Simulation summary

Zn3Se2S in Imm2; Stillinger-Weber (force field); mixing energy relative to ZnSe and ZnS in the F-43m structure: 5.876 meV atom⁻¹
Zn2SeS in P-4m2; Stillinger-Weber (force field); mixing energy relative to ZnSe and ZnS in the F-43m structure: 10.14 meV atom⁻¹